Simulation summary

## elementary step CH3OH* → CH3O* + H* on F-covered Mo(110) with 10.7 preadsorbed F atoms per nm², supercell area of 1.12 nm²
r²SCAN+rVV10//rev-vdW-DF2 results
remark: not checked against measurements; the layer rearranges into a lower form than its reference; the layer has a lower arrangement that the search missed
energy change of the surface reaction, each species adsorbed on its own: -1.13 eV

## the aqueous cleavage of the In-N bond of InCl2(H2O)-NH2 (a cluster model of InN) by HBr, 3 further explicit waters, etchant at 1 mol/L, its parts already together, a path on which the metal first binds the new group
ωB97M-V/C-PCM//B3LYP-D4 results
remark: this method missed its lab check; the metal has fewer neighbors than in many solids, so may react far more easily than its film; the metal may hold too few waters; ωB97M-V's barriers on metals are below measured ones
activation free energy at 25 °C (largest rise from the reactants or any earlier minimum): 53.0 kJ/mol
lg(k/s⁻¹) per bond from Eyring theory at 25 °C and c(preassociated etchant) = 1 mol/L: 3.5

## clean (010) face of orthorhombic NiSi (Pnma, shortest axis b), reacted Mo(CO)6 (split into C5MoO5 (on Ni and Si) and CO (on Ni)), adsorbate coverage of 0.89 per nm²
r²SCAN on r²SCAN+rVV10 geometries results
remark: the thin slab distorts; the surface is metastable, as it has a lower form; other products may be lower
adsorbate-modified work function: 4.96 eV

## the second transition state in the aqueous oxidation of the Si-Si bond of Si(OSiH3)(SiH3)2-SiH3 (a cluster model of silicon under its native oxide) by HO2⁻, 3 further explicit waters, etchant at 1 mol/L, multistep oxidation; at this point: Si-O forms and Si-O breaks
B3LYP-D4/C-PCM results
Si–Si distance to the leaving group: 2.328 Å
imaginary frequency magnitude: 51 cm^-1
silicon–oxygen separation along the forming bond: 2.739 Å
angle of the bond being formed to the leaving-group bond: 47 deg

## anatase TiO2:La,F (2 La replacing Ti, 2 F replacing O, 8-formula-unit cell), lowest in energy of the arrangements tried, relaxed to σ_ij = 0, P-1 space group, ideal anatase frame with a ≤ b, one domain, fixed-strain response at 0 K
LDA results
remark: the same calculation in r2SCAN+rVV10 missed its lab check; the anatase cell is partly reconstructed
minimum eigenvalue of the total (electronic + ionic) dielectric tensor: 20.1
second-largest principal static dielectric constant: 38.3
largest principal static dielectric constant: 55.9

## amorphous InGaZnO_x (In/Ga/Zn molar ratio 4/2/3), O atom (bonded to 3 In and 1 Zn; 3.03 Å from the defect) at an O vacancy holding one H (charge -1; as H on metal; the missing O was bonded to 2 In and 2 Ga; nearest metals In at 1.5 Å, Zn at 1.7 Å, In at 2.3 Å, Ga at 2.8 Å and Ga at 3.7 Å)
r²SCAN results
remark: such values missed their lab check; a learned potential made the glass; metals trap two of the electrons, and in HSE06 such forms are almost never as stable as charge +1; the sign means little, as η is near 1
¹⁷O C_Q: -1.77 MHz
quadrupolar asymmetry parameter η_Q: 0.93

## monoclinic HfO2, interstitial B atom, charge 0, spin 1/2, about C1 symmetry, nucleus: B with 2 O at 1.48 to 1.50 Å and 3 Hf at 2.36 to 2.74 Å, part of the defect and with the most spin
HSE results
remark: this charge is never the stable one; in a test radical the isotropic part was over 25% off the all-electron value
smallest-magnitude ¹¹B A-tensor principal component: 64.7 MHz
¹¹B principal hyperfine component A_2 (intermediate in magnitude): 66.4 MHz
largest-magnitude principal value of A(¹¹B): 146 MHz
part of the ¹¹B hyperfine constant a_iso due to core-electron spin polarization: -33.0 MHz

## neutral C atom interacting with a neutral Mo atom in vacuum, lowest-energy electronic solution found, head-on encounter, energy as E_CM
scalar-relativistic r²SCAN results
remark: not checked against measurements
apsis of the collision at 1000 eV: 0.4003 Å
apsis of the collision at 3000 eV: 0.2562 Å

## AlN, pair made of a Zr-on-Al substitution and a vacant Al site, ground-state structure at each charge state q
DD-r²SCAN results
remark: not checked against measurements
lowest principal value of the elastic dipole tensor for q = -1, E_F = E_VBM (positive = expansive): -3.5 eV
intermediate principal value of the force dipole tensor (elastic dipole, positive for dilation of the crystal) in the -1 charge state, E_F at the valence band top: 24.1 eV
elastic dipole tensor, max. principal value (q = -1, E_F at VBM, > 0 for expansion): 25.6 eV

## amorphous In-Ga-Zn oxide (In:Ga:Zn = 2:1:1), defect-free
r²SCAN ΔSCF results
remark: such values missed their lab check; a learned potential made the glass
change in the mean binding-energy difference O 1s less In 3d (relative to crystalline In2O3, highest of 7 quenched samples): 0.09 eV
1σ spread of the change in the mean binding energy difference (O 1s − In 3d) across 7 quenched samples: 0.04 eV
change in the mean binding-energy difference O 1s less Zn 2p (relative to crystalline ZnO, mean over 7 quenched samples): -0.45 eV
change in the mean binding-energy difference O 1s less Zn 2p (relative to crystalline ZnO, lowest of 7 quenched samples): -0.56 eV
change in the mean binding-energy difference O 1s less Zn 2p (relative to crystalline ZnO, highest of 7 quenched samples): -0.26 eV
1σ spread of the change in the mean binding energy difference (O 1s − Zn 2p) across 7 quenched samples: 0.09 eV

## elementary step SiFCH3* + * → CH3* + SiF* on Si-terminated CoSi2(111)
harmonic transition-state theory on r²SCAN+rVV10//rev-vdW-DF2 results
remark: the same calculation in rev-vdW-DF2 missed its lab check on barriers
log10 of the forward rate constant in s⁻¹ at 200 °C: -2.0
log10 of the forward rate constant in s⁻¹ at 300 °C: 0.5
log10 of the forward rate constant in s⁻¹ at 400 °C: 2.3
log10 of the reverse rate constant in s⁻¹ at 300 °C, per site at unit coverages: 0.4

## amorphous InGaZnO_x (In/Ga/Zn molar ratio 2/1/2), O atom (bonded to 1 In, 1 Ga and 2 Zn; to 1 Ga and 2 Zn without the defect; 2.54 Å from the defect) at interstitial H (charge -1; as H on metal; nearest metals Zn at 1.6 Å, Zn at 1.7 Å, Ga at 2.8 Å, Zn at 3.3 Å and Ga at 3.3 Å)
LAK on r²SCAN geometries results
remark: such values missed their lab check; a learned potential made the glass; usually not the lowest form at this charge
¹⁷O C_Q: -3.04 MHz

## O vacancy close to the Si(001)/Al2O3 interface, Al2O3 on the top face of Si(001), site bonded to 2 Al plus 1 Si in the amorphous Al2O3, 1.4 Å from interface 1
HSE results
remark: one site in one model
spin-only total magnetic moment of the supercell, charge state 0: 0.00 μ_B
shortest Al···Al separation across the vacancy, charge state 0: 2.83 Å

## OH-terminated amorphous SiO2 (4.1 OH nm⁻²), reaction C3H9Si* + H2 → C3H10Si + H* at a full inhibitor layer of (dimethylamino)trimethylsilane (bound by SiMe3(NMe2) + H* → SiC3H9* + C2H7N; 2.8 per nm²), 1.45 nm² supercell, gas pressure 10 Pa
transition-state theory on ωB97M-V//r²SCAN+rVV10 results
remark: r2SCAN+rVV10 missed its lab check on layers' densities and losses; one patch of a glass that a learned potential made; the slab has a lower form
Arrhenius activation energy at 250 °C, relative to the adsorbed state: 2.60 eV
lg(k/s⁻¹) for the reaction starting from the adsorbed state, 250 °C: -16.0
log10(k_rev/s⁻¹) at 250 °C: -4.2
lg(k_des/s⁻¹) for gaseous product desorption, T = 250 °C: 12.8
log10 of the probability of reaction per gas-surface collision at 250 °C: -27.6

## LaPd (Cmcm, orthorhombic), J ∥ [100] on (010), single crystal, Fuchs-Sondheimer-type diffuse surfaces with p = 0
r²SCAN + a Boltzmann size-effect model results
remark: not checked against measurements; its bulk resistivity comes from a calculation that missed its lab check
295 K resistivity of a square nanowire, 5 nm × 5 nm cross-section: 42.2 μΩ-cm
295 K resistivity of a square nanowire, 10 nm × 10 nm cross-section: 32.4 μΩ-cm
295 K resistivity of a square nanowire, 20 nm × 20 nm cross-section: 27.7 μΩ-cm

## aqueous [CdCl3(OH)]²⁻, tetrahedral, singlet
B3LYP-D4/C-PCM with no outer waters results
bond distance R(Cd–Cl): 2.535 Å
Cd–OH bond length: 2.180 Å

## uncovered (0001) surface of beta-phase Si3N4, etch step CH3F(g) → CH3 (on 1 N) + F (on 1 Si) (CH3F breaking its C-F bond), cell area 1.50 nm²
r²SCAN+rVV10 results
remark: the surface is metastable, as it has a lower form
scissile F–C bond length in the transition structure: 2.08 Å
lower bound on the imaginary frequency of the transition state: 341 cm^-1

## a-In-Zn-O (cation ratio In:Zn = 1:2), In atom (bonded to 6 O; 2.73 Å from the defect) at interstitial H (charge -1; as a hydroxyl; nearest metals Zn at 2.5 Å, Zn at 2.5 Å, Zn at 2.6 Å, Zn at 2.6 Å and In at 2.7 Å)
HSE06 on r²SCAN geometries results
remark: such values missed their lab check, which had only other elements; a learned potential made the glass; it may ionize in a larger cell; metals trap two of the electrons, and in HSE06 such forms are almost never as stable as charge +1; the sign means little, as η is near 1
indium-115 quadrupolar coupling C_Q: -171 MHz

## Si(111), with one CH3 on each top Si atom, etch step (*Si)3Si(CH3) + HCl(g) → (*Si)2SiCl(CH3) + *SiH (HCl breaking the Si-Si back bond), 1.15 nm² cell
transition-state theory on rev-vdW-DF2//r²SCAN+rVV10 results
remark: r2SCAN+rVV10 missed its lab check on barriers
log10 of the reaction rate per free site in s⁻¹ from the gas phase at 1 Torr and 25 °C: -29.8
log10 of the reaction rate per free site in s⁻¹ from the gas phase at 1 Torr and 250 °C: -16.0
log10 of the reaction rate per free site in s⁻¹ from the gas phase at 1 Torr and 600 °C: -8.5
log10 of the rate constant in s⁻¹ for passage from the adsorbed state through the TS at 25 °C: -22.9

## ZrO2:(Y,F) in the polar Pca2₁ phase, 12.5% cation-site Y and 6.25% anion-site F, fully relaxed Zr28Y4O60F4 supercell, one special quasi-random structure
LDA results
remark: not checked against measurements
mean high-frequency relative permittivity: 5.20

## bixbyite In2O3, pair made of a F-on-O substitution and a N-on-O substitution, charge +1, spin 1/2, about C1 symmetry, nucleus: In with 5 O at 2.17 to 2.21 Å and 1 N at 2.21 Å, 2.21 Å from the atom with the most spin
DD-PBE0 on HSE06 geometries results
e²Qq/h of ¹¹⁵In: 167 MHz
Voronoi atomic spin population ρ: -0.003 electrons

## reaction cyclo[CH2CH2CH2CHCHCH]* → chd* + H* on Si-terminated Mo3Si(110), chd: 1,3-cyclohexadiene
harmonic transition-state theory on RPBE//rev-vdW-DF2 results
log10 of the forward rate constant in s⁻¹ at 200 °C: 0.5
log10 of the forward rate constant in s⁻¹ at 300 °C: 2.6
log10 of the forward rate constant in s⁻¹ at 400 °C: 4.1
log10 of the reverse rate constant in s⁻¹ at 300 °C, per site at unit coverages: 8.0

## wurtzite GaN with 16.7% Er on the cation sublattice, fully relaxed Ga40Er8N48 supercell, one special quasi-random structure
r²SCAN results
remark: not checked against measurements
lattice constant a: 3.285 Å
cell length c: 5.254 Å

## WSi2 (I4/mmm, tetragonal), randomly placed interstitial O atoms, 5.8 for every 100 atomic sites of the perfect crystal
GGA-PBEsol results
root mean square deviation (RMSD) of atomic positions from the lattice sites: 0.14 Å
largest principal strain against the perfect crystal at equal volume (in any cell, uncertain by up to 2 points): 1.5 %
average number of silicon atoms coordinating an interstitial: 2.1
average number of tungsten atoms coordinating an interstitial: 2